DFT results

cubic InSn₂Bi in No. 225 was studied in r²SCAN+rVV10, where its permittivity at 633 nm (ε1) equals -26 and its permittivity at 633 nm (ε2) equals 27. Within r2SCAN, RbNi4As3 in P4/mmm is found to have a permittivity at 633 nm (ε1) of -8.5 and a permittivity at 633 nm (ε2) of 16.